Calculated properties

1. wurtzite AlN [P63mc], C on N's site next to Ti on Al's site, charge -1, spin 1/2, about Cs symmetry, nucleus: Al with 1 C at 1.89 Å and 3 N at 1.90 to 1.91 Å, 3.14 Å from the atom with the most spin, mean of 2 alike: DD-PBE0 on HSE06 geometries (remark: the isotropic part lacks core polarization) isotropic hyperfine parameter a for ²⁷Al 6.79 MHz, axial part b of the aluminum-27 hyperfine interaction (A∥ = A_iso + 2b) 1.02 MHz
2. Ge4SeS3 [P-1], interstitial P, an ordered alloy: r2SCAN+rVV10 with HSE06 band edges (remark: a lower state may be missing) (−/+) CTL above the VBM 0.19 eV, (−/+) CTL below the CBM 1.43 eV
3. cubic yttrium(III) oxide, zirconium-oxygen pair (Zr_Y–O_i), q = -1, 6-fold coordinated Y site, host Y–O bond lengths 2.25–2.33 Å: r²SCAN (remark: such values missed their lab check) initial-state shift in O 1s core-electron binding energy (ΔCEBE) from its perfect-crystal value, for a single atom 1.0 Å from the defect center -0.74 eV, oxygen 1s initial-state chemical shift in binding energy, referenced to the perfect lattice and averaged over the 2 atoms in the lower-valued of 2 distinct sets lying 2.1 Å from the centre of the defect -0.25 eV, initial-state O 1s core-level binding energy shift relative to the pristine crystal for an atom 2.1 Å from the defect center (higher value of 2 inequivalent site types at that distance) -0.15 eV, initial-state shift in O 1s core-electron binding energy (ΔCEBE) from its perfect-crystal value, for a single atom 2.8 Å from the defect center 0.01 eV, initial-state shift in O 1s core-electron binding energy (ΔCEBE) from its perfect-crystal value, for a single atom 3.0 Å from the defect center -0.09 eV, initial-state shift in O 1s core-electron binding energy (ΔCEBE) from its perfect-crystal value, for a single atom 3.3 Å from the defect center -0.45 eV
4. the reaction CH3OH* → CH3O* + H* on Ru(0001) precovered with 9.8 CO per nm², 1.02 nm² cell: r2SCAN+rVV10//rev-vdW-DF2 (remark: not checked against measurements) surface reaction energy ΔE, each adsorbate in its own cell -0.48 eV
5. Ni2Si [Pnma], free-standing 1.23 nm thick (100) film, 30 atomic layers, both faces Ni-terminated and cut 0.63 Å above the next Ni layer, 300 K, current along [010]: RPBE on rescaled r2SCAN geometries (remark: not checked against measurements) ballistic conductance per unit width 8.46 G₀/nm, conductance per unit cross-section in the ballistic limit 0.521 ×10¹⁵ S/m², ballistic conductance per unit area relative to bulk 0.808, σ/σ_bulk in the constant relaxation time approximation with τ = τ_bulk 0.630
6. c-indium sesquioxide, nitrogen-vacancy pair (N_O–V_In), on In bonded to 6 O at 2.19 Å on average, magnetization 1 μB per cell at charge +1 and 2 μB per cell at charge 0, not the lowest-energy form at charge +1: HISS (remark: one charge is never the lowest (negative U); such values missed their lab check) vertical electron photoionization energy of the defect in charge state 0 2.96 eV
7. cubic lead monoselenide [Fm-3m], cleavage along the (110) plane, lead and selenium in the top layer of each fracture surface, split between planes spaced 2.18 Å apart: r²SCAN (remark: on a k-mesh that may miss the band edges) calculated bandgap at a rigid opening displacement of 1.05 Å 0.63 eV, calculated bandgap at a rigid opening displacement of 1.4 Å 0.64 eV, calculated bandgap at a rigid opening displacement of 1.9 Å 0.68 eV, calculated bandgap at a rigid opening displacement of 2.6 Å 0.73 eV, calculated bandgap at a rigid opening displacement of 3.6 Å 0.78 eV
8. β-Si3N4(10-10) with 4.5 NH2 and 4.5 NH per nm², band of the N-H stretch of NH bonded to two Si (2 modes per cell) at the reacting site after the step N-H* + HfCl4 → N-HfCl3* + HCl, 1.3 nm² cell: rev-vdW-DF2 (remark: such values missed their lab check in r2SCAN+rVV10; the product may have lower forms) mean harmonic wavenumber weighted by IR intensity 3461 1/cm
9. HfZrO4 [Cmmm], K on Zr's site: r²SCAN (remark: this charge state isn't settled) dNN(K–O) at q = +1 2.35 angstrom, potassium displacement from the lattice site in the +1 charge state 0.41 angstrom, dNN(K–O) at q = -2 2.34 angstrom, potassium displacement from the lattice site in the -2 charge state 0.30 angstrom
10. cubic magnesium monoxide [Fm-3m], boron substitutional on magnesium (B_Mg), spin state with total moment 0 μB for defect charge +1 and 1 μB for defect charge 0: r²SCAN (remark: such energies were too low in their lab check) vertical electron photoionization energy of the defect in charge state 0 2.89 eV, Eem^vert (h⁺ capture, initial q = 0) 2.81 eV
11. tetragonal tantalum trialuminide [I4/mmm], D0₂₂, uniaxial tension along [111], other stresses relaxed: r²SCAN stiffness of the softest long-wavelength acoustic mode at a tensile strain of 10% 38.1 GPa, stiffness of the softest long-wavelength acoustic mode at a tensile strain of 12.5% 27.0 GPa
12. (0001) surface of fluorinated α-Al2O3, 10.2 F atoms/nm², ligand transfer F* + Sn(acac)2 → acac* + SnF(acac), which hands acac to a top Al atom (originally bonded to 2 O and 2 F), 1.37 nm² surface cell: RPBE//r2SCAN+rVV10 (remark: not checked against measurements; the starting site has a lower form) adsorption energy of the unreacted molecule (negative = exothermic) 0.53 eV, reaction energy at infinite separation of both reactants and products -0.92 eV, ΔE_rxn (separated reactants → adsorbed products, before desorption) -0.37 eV, product desorption energy -0.54 eV
13. bare zinc-blende ZnS(110), Si atom (bonded to 3 C and Cl) of intact adsorbed SiMe3Cl, surface coverage 0.82 nm⁻²: r2SCAN ΔSCF on r2SCAN+rVV10 geometries (remark: its lab check passed, but had no case like this) Si 2p3/2 BE (vs. E_vac of the adsorbate-free surface, one-point calibration to experiment) 106.91 eV
14. amorphous phase of In-Ga-Zn-O with 3:2:1 cation stoichiometry, O atom (bonded to 2 In and 2 Ga; 2.43 Å from the defect) at an O vacancy holding two H (charge +2; as one H on metal and a hydroxyl; the missing O was bonded to 2 In and 2 Ga; nearest metals Ga at 1.7 Å, In at 2.3 Å, In at 2.4 Å, Ga at 2.6 Å and In at 3.5 Å): r²SCAN (remark: such values missed their lab check; a learned potential made the glass) nuclear quadrupole coupling constant C_Q of ¹⁷O -2.12 MHz, asymmetry ηQ of the quadrupole coupling tensor 0.75
15. clean cobalt (0001) surface, reaction NMe2* → MeN=CH2* + H* (ligand's decomposition on a metal; following HNMe2 → NMe2* + H), 0.84 nm² surface cell: r2SCAN+rVV10 activation barrier 0.68 eV, energy barrier of the reverse step 0.66 eV
16. Ni(tmeda)Cl2 adsorbed on Al-terminated NiAl(100), tmeda: tetramethylethylenediamine: rev-vdW-DF2 (remark: some starts fell apart, so it may be short-lived) longest nickel-chlorine bond length in the adsorbate 2.64 angstrom
17. H-decorated Al_Si near the (001) Si–SiO2 interface, z = 3.6 Å into Si, with z = 0 at interface 1: HSE (remark: one site in one model; not checked against measurements) passivation energy E_pass vs. molecular H2 (EF = Ev + Eg/2 of Si, exothermic if negative) 0.20 eV
18. gaseous OsO2, name: osmium dioxide: binary-encounter-Bethe (BEB) theory on G0W0 levels//ωB97X-D3(BJ) (remark: not checked against measurements) ionization rate constant Kiz for Maxwellian electrons at Te = 2 eV 1.7e-16 m³/s, ionization rate constant Kiz for Maxwellian electrons at Te = 3 eV 1.5e-15 m³/s, ionization rate constant Kiz for Maxwellian electrons at Te = 5 eV 1e-14 m³/s, ionization rate constant Kiz for Maxwellian electrons at Te = 10 eV 5.5e-14 m³/s
19. precursor complex in the gas-phase ligand metathesis of BBr(CH2CH3)2 with Zn(C2H5)2 giving B(CH2CH3)3 and Zn(C2H5)Br, 2S+1 = 1: ωB97X-D3(BJ) Zn–Br distance (bond formed in the reaction) 3.02 angstrom, Mayer bond order of the new Zn–Br bond made by the reaction 0.10
20. an extra Be atom in amorphous W4N, relaxed from the largest voids, mean over sites: RPBE on r2SCAN geometries (remark: the same calculation in r2SCAN missed its lab check; a learned potential made the glass; the glass settled further at some sites; single hops understate the barrier to diffusion) lowest single-hop migration barrier 1.07 eV, E_sol at the saddle point of the easiest hop, referenced to bulk Be 0.78 eV
21. adsorbate-free Si(001)-(2×1), reaction SiH2Br2(g) → SiH2Br* + Br* (dissociative adsorption; the two halves go to the two atoms of one dimer) at whichever two nearby dimer atoms give the lowest path (bare Si and bare Si), 2.36 nm² surface cell: transition-state theory on rev-vdW-DF2//r2SCAN+rVV10 (remark: r2SCAN+rVV10 missed its lab check on barriers) log10 k_ads→TS (k in s⁻¹) at 400 °C 11.0, log10 k_ads→TS (k in s⁻¹) at 600 °C 11.3
22. wurtzite gallium mononitride, iron-scandium pair (Fe_Ga–Sc_Ga), charge 0, spin 5/2, about C1 symmetry, nucleus: Ga with 4 N at 1.94 to 1.95 Å, 3.21 Å from the atom with the most spin: HSE (remark: the sign means little, as η is near 1) CQ(⁶⁹Ga) -1.87 MHz, asymmetry of the EFG tensor 0.97
23. Hf [P63/mmc], Al on Hf's site at the I2 stacking fault on (0001): r²SCAN (remark: this method missed its lab check) change in fault energy per 1% of sites, estimated for a dilute random solid solution -16.0 mJ/m²
24. SiH2I2* → SiHI2* + H* on O-precovered, Si-terminated Mo3Si(110) (17.0 O/nm²), surface cell area 1.35 nm²: harmonic transition-state theory on r2SCAN+rVV10//rev-vdW-DF2 (remark: the same calculation in rev-vdW-DF2 missed its lab check on clean surfaces' barriers; the layer has a lower arrangement that the search missed; the barrier may be too high, as the path starts above the reactants' lowest state; the saddle has no imaginary mode on a rigid slab; the surface itself rearranges; counts from the reactant's rearranged layer; the top may be too high, as its layer is in a higher form than the reactant's; the search may have missed a lower arrangement of the layer; may include a further rebuilding of the surface; any barrier to entering the layer is left out; the saddle is mainly another motion than the bond's breaking) log10 of the reactive uptake coefficient at 300 °C, excluding site blocking by the layer -2.5